Simulation summary

binary-encounter-Bethe (BEB) theory on G0W0 levels//ωB97X-D3(BJ) predicts that gaseous MgH(vinyl) (name: hydrido(vinyl)magnesium) (remark: not checked against measurements) has an electron-impact TICS at 10 eV of 0.102 Å², an electron-impact TICS at 12 eV of 0.950 Å², an electron-impact TICS at 15 eV of 2.42 Å², an electron-impact TICS at 20 eV of 4.66 Å², an electron-impact TICS at 30 eV of 7.35 Å² and an electron-impact TICS at 50 eV of 9.01 Å².

DFT-PBEsol predicts that H diffusion along the coincidence interface of Cu(111) with Ta-terminated trigonal Ta2N(0001) (13:9 supercell match, relative rotation 13.9°, with the strain (-1.2% and -1.2%) applied to Ta₂N) (remark: the same calculation in r2SCAN missed its lab check; an idealized interface) has a solute segregation energy from the preferred site in bulk copper (negative for binding) of -0.45 eV.

DD-r²SCAN predicts that a vacancy–zirconium defect pair (V_Si–Zr_Si) in α-quartz silicon(IV) oxide (μ_tot(q = 0) = 0 μB, μ_tot(q = -1) = 1 μB) has a transition level ε(0/1-) measured from the VBM of 3.88 eV and a transition level ε(0/1-) measured down from the CBM of 6.70 eV.

DFT (r2SCAN) gives Ca/Sn co-substituted wurtzite GaN with cation-site fractions of 16.7% Ca and 16.7% Sn (stress-free, single Ga₃₂Ca₈Sn₈N₄₈ special quasirandom structure, lowest-barrier path found without constraints for polarization reversal in 48 formula units) (remark: not checked against measurements) a switching barrier Eb of 77.1 meV per formula unit.

hybrid DFT (HSE06) predicts that Gd on Mo's site in 2H-MoSe2 in P63/mmc (remark: the carriers may be the host's own; not checked against measurements) has a 0–0 transition energy for electron capture starting from charge state 0 of 1.13 eV, a relaxation energy for electron capture in charge state 0 of 0.03 eV, an emission peak energy for radiative electron capture in charge state 0 of 1.10 eV and an emission FWHM at 300 K for electron capture in charge state 0 of 0.09 eV.

transition-state theory on HSE06-D3(BJ)//r²SCAN+rVV10 predicts that the reaction O-H* + O-ZnMe* → (O)2Zn* + CH4 (later ligand exchange; following O-H* + ZnMe2 → O-ZnMe* + CH4; the grafted Zn is bonded to one O and one OH of the surface) on hydroxylated wurtzite ZnO(0001), with 5.6 bridging OH per nm² (1.08 nm² cell) (remark: r2SCAN+rVV10 missed its lab check on barriers; may be largely strain; the polar slab has an unscreened field) has a decimal log of the per-second rate constant for surmounting the reaction barrier at 100 °C of -9.0, a decimal log of the per-second rate constant for surmounting the reaction barrier at 200 °C of -4.6, a decimal log of the per-second rate constant for surmounting the reaction barrier at 300 °C of -1.7 and a decimal log of the per-second rate constant for surmounting the reaction barrier at 400 °C of 0.3.

rev-vdW-DF2 predicts that cyclo[C(CH₂CH₃)(SiCl₂)CHCHCHCH] adsorbed on Ni/Si-terminated NiSi(010) (axes b < a < c) has a r_max(Si–Cl), adsorbate-internal bonds of 2.16 Å.

LAK on r²SCAN geometries predicts that an O atom (bonded to 1 Ga and 2 Zn; 3.16 Å from the defect) at an O vacancy holding two H (charge 0; as two H on metals; the missing O was bonded to 3 Ga and 1 Zn; nearest metals Ga at 1.7 Å, Ga at 2.0 Å, Ga at 2.4 Å, Zn at 2.7 Å and Ga at 3.5 Å) in amorphous In-Ga-Zn oxide (In:Ga:Zn = 1:4:1) (remark: such values missed their lab check; a learned potential made the glass) has a ¹⁷O NMR quadrupolar coupling parameter C_Q of 4.24 MHz.

hybrid DFT (HSE06) gives a nitrogen–gold defect pair (N_Si–Au_Si) in diamond cubic elemental silicon (lowest-energy configuration for each charge state) a relaxation volume at charge +1, Fermi level at the top of the valence band of -18.5 Å³, an Ω_rel for q = +1 with EF at the conduction-band minimum of -21.3 Å³, a lowest (most negative or least positive) strain derivative of the formation energy among defect orientations, (001) biaxial tension, charge state +1, Fermi level at the valence band maximum of 93 meV/%, a biaxial strain coefficient of the defect formation energy ((001) plane, tensile positive), highest value over all orientations, charge state +1, Fermi energy at the valence-band edge of 178 meV/%, a rate of change of the formation energy with uniaxial-stress tensile strain along [110], q = +1, Fermi energy at the valence band edge, lowest value over orientations of -4 meV/% and a strain coefficient of the formation energy (tension positive) for uniaxial loading along [110] with free lateral relaxation, most positive over orientations, charge +1, Fermi level at EV of 171 meV/%.

DFT (r2SCAN) gives an O atom (bonded to 2 In, 1 Ga and 1 Zn; 3.35 Å from the defect) at an O vacancy with one H 3.5 Å away (charge -1; as H on metal; the missing O was bonded to 2 In and 1 Zn; the metals nearest to the vacant site are In at 1.6 Å, Zn at 1.7 Å, Zn at 1.8 Å, In at 3.6 Å and Zn at 4.0 Å) in amorphous In-Ga-Zn oxide (In:Ga:Zn = 2:1:2) (remark: such values missed their lab check; a learned potential made the glass; metals trap two of the electrons, and in HSE06 such forms are almost never as stable as charge +1) a ¹⁷O NMR quadrupolar coupling parameter C_Q of 2.32 MHz and an asymmetry ηQ of the quadrupole coupling tensor of 0.71.

hybrid DFT (HSE06) gives a tungsten–strontium defect pair (W_Hf–Sr_Hf) in monoclinic hafnium(IV) oxide in No. 14 (charge -2, spin 1, about C1 symmetry, nucleus: Sr with 7 O at 2.27 to 2.47 Å, part of the defect, 3.34 Å from the atom with the most spin) (remark: the isotropic part lacks core polarization) a strontium-87 Fermi-contact hyperfine coupling of -0.87 MHz and a b(⁸⁷Sr) (hyperfine convention A∥ = a + 2b) of -0.14 MHz.

HSE06+D3(BJ) gives S_O near the a-HfO₂/monolayer MoS₂ interface (a-HfO₂ side, 1.4 Å from interface 2, site with 3 Hf nearest neighbors) (remark: one site in one model; a metastable level; includes a wider rearrangement of the stack; not converged with the cell's size; an unsure charge correction; this method missed its lab check; includes rebonding) a Franck–Condon level for the +6 → +5 charge change, measured up from the VBM of monolayer MoS₂ of 1.47 eV, a Franck-Condon relaxation energy in charge state +5 after the vertical transition from +6 of 1.03 eV and a ΔQ between the relaxed geometries of charge states +6 and +5 of 5.9 amu^½ Å.